DFT results

Formula, Symmetry, Case, Functional, Remark, Result, experimental value
Au2Cu3InSn6, P-3m1, "(10-10) surface, 3.7 Å film", HSE12, doubtful, work function 4.59 eV, -
Bi2Sb2S3Te3, -, "neutral Bi-on-Te antisite defect (BiTe) (next to 2 Bi and 1 Sb) in a sheet, 20-atom cell", LAK, doubtful, work function 5.14 eV, -
Cr-Ru compound CrRu5, Cm, "(010)-oriented surface, 4.0 Å film", HSE06 hybrid DFT, -, computed band gap 0.00 eV, -
Cu4Al, P21/m, "(001) surface, 12.7 Å film", r2SCAN meta-GGA, -, mean distance to the nearest neighbour 2.497 Å; distance between the film's outermost nuclei 11.36 Å; shortest distance between two atoms 2.457 Å, -
SrScAgSeTe2(010) slab, Cmcm, 14.1 Å film, r2SCAN meta-GGA, -, electron affinity 2.13 eV, -
NbB2, P63/mmc, -, r2SCAN meta-GGA, -, formation energy -0.69 eV per atom, NbB2 (P6/mmm): formation enthalpy = -0.853 eV/atom (298 K)
RbGeVCl6, P312, "neutral Cl interstitial, 27-atom cell, from the pure elements", HSE06 hybrid DFT, -, formation energy -0.01 eV, -
TaCo2Al5, I4/mmm, "(100) surface, 7.8 Å film", r²SCAN+rVV10, -, surface energy 2.56 J/m², -
Hf5Ga, Cmmm, "(010) surface, 13.1 Å film", DFT-LDA, -, work function 4.37 eV, -
Hf2RhNiCu2Al2, P-4m2, -, r2SCAN meta-GGA, -, lattice constant a 4.357 Å; lattice constant c 6.180 Å, -
zirconium platinum antimonide Zr3Pt4Sb4, I-42m, -, MS-B86bl, -, computed widest gap near the Fermi level 1.062 eV; computed gap between filled and empty levels 1.062 eV, -
ZrTiPd14, P4/mmm, "neutral Pd vacancy (site 4 of 5), 32-atom cell, from the pure elements", r²SCAN-L, doubtful: it includes the strain energy of another functional's geometry, formation energy 1.23 eV, -
GeNb2SiSb2, P-4m2, "neutral Ge interstitial (Ge_i), 24-atom cell", DFT (PBEsol), -, density of states within about 0.4 eV of the Fermi level 0.409 states/eV per atom, -
magnesium copper sulfide MgCuS2, P3m1, -, HSE06 hybrid DFT, -, density of states within about 0.2 eV of the Fermi level 0.390 states/eV per atom; mean Fermi velocity 5.010 10⁵ m/s, -
Hf4ZrSe5Te5, P3m1, "neutral missing Se atom (VSe) (site 3 of 5), 45-atom cell", r²SCAN+D3(BJ), -, density of states within about 0.4 eV of the Fermi level 0.300 states/eV per atom, -
ScSH(11-20) slab, P-6m2, 6.9 Å film, WC, -, surface energy 1.36 J/m², -
zirconium titanium chromium nitride Zr2Ti2CrN5, I4mm, "(110)-oriented surface, 4.4 Å film", DFT (PBEsol), not the ground state, surface energy 1.42 J/m², -
silver thallium rhodium fluoride AgTlRhF6, P312, "neutral Cu interstitial (Cu_i), 27-atom cell, from the pure elements", DFT (PBEsol), -, formation energy -0.24 eV, -
MgTiNb2O8, C2, "neutral O vacancy (site 4 of 4), 24-atom cell", DD-r²SCANH, -, computed widest gap near the Fermi level 2.893 eV; computed gap between filled and empty levels 1.329 eV, -
Ba-Mg-Y compound Ba4Mg5Y, P4/mmm, "(110)-oriented surface, 8.7 Å film", optB88-vdW, doubtful: it includes the strain energy of another functional's geometry, surface energy 0.70 J/m², -
Ba2Cu4GeSb3, C222, "Bi substitutional on Sb (BiSb) (4-fold site), 1 in 9", HSE06 hybrid DFT, -, density of states within about 0.4 eV of the Fermi level 0.280 states/eV per atom, -
Ru-Co-Ni compound RuCo4Ni3, Pmm2, "(110)-oriented surface, 4.1 Å film", r2SCAN meta-GGA, doubtful, work function 4.97 eV, -
AlNbCN, P3m1, "O substitutional on C (OC), 1 in 9", r²SCAN+D3(BJ)-ATM, -, substitution energy -4.52 eV, -
indium telluride InTe, Fm-3m, "Sb substitutional on In (SbIn), 3.7% Sb", HSE06 hybrid DFT, "doubtful: the k-mesh, or the interpolation on it, may be too coarse", density of states within about 0.4 eV of the Fermi level 0.420 states/eV per atom, -